First-principles data

According to DFT (r2SCAN), TiTa2InB4 (No. 47) has a mass of Al taken up in step 1 relative to initial sample mass of 7.1 %.
At the r2SCAN+rVV10 level, La2NBr (No. 166) shows a mass of Al taken up in step 1 relative to initial sample mass of 2.4 %.
According to r2SCAN+rVV10, La5Si3Br (No. 193) has a mass of Al taken up in step 1 relative to initial sample mass of 1.6 %.
At the DFT (r2SCAN) level, LaNi3In2 (No. 191) shows a mass of Al taken up in step 1 relative to initial sample mass of 1.7 %.
At the DFT (r2SCAN) level, HfNb2S3 (No. 189) shows a mass of Al taken up in step 1 relative to initial sample mass of 1.8 %.
At the DFT (r2SCAN) level, Nb2CS MAX phase shows a mass of Al taken up in step 1 relative to initial sample mass of 2.3 %.